Computed values

amorphous SiO<sub>2</sub> with a surface OH density of 4.1 nm⁻², Cl atom (bonded to Ta; Cl-Ta 2.33 Å; one of 4 alike) of intact adsorbed TaCl5, surface coverage 0.69 nm⁻²
functional: r²SCAN ΔSCF on r²SCAN+rVV10 geometries
remark: not checked against measurements; one small patch, and a learned potential made the glass; the surface is metastable, as it has a lower form
core-level Cl 2p3/2 binding-energy shift (relative to Cl bonded to Ta in gaseous TaCl5, a mean over 5 such atoms): -1.45 eV
initial-state part of the Cl 2p3/2 shift (relative to Cl bonded to Ta in gaseous TaCl5, a mean over 5 such atoms): -0.80 eV
final-state (screening) part of the Cl 2p3/2 shift (relative to Cl bonded to Ta in gaseous TaCl5, a mean over 5 such atoms): -0.65 eV

amorphous HfO<sub>2</sub> with a surface OH density of 6.7 nm⁻², Cl atom (in Cl5W; bonded to W; Cl-W 2.27 Å; one of 3 alike) of reacted WCl6 (split into Cl5W (on Hf and O) and Cl (on Hf)), surface coverage 0.84 nm⁻²
functional: r²SCAN ΔSCF on r²SCAN+rVV10 geometries
remark: not checked against measurements; one small patch, and a learned potential made the glass; other products may be lower; less sure, as electrons probably drifted into a level that the hole pulls down
core-level Cl 2p3/2 binding-energy shift (relative to Cl bonded to W in gaseous WCl6): -1.48 eV
final-state (screening) part of the Cl 2p3/2 shift (relative to Cl bonded to W in gaseous WCl6): -0.81 eV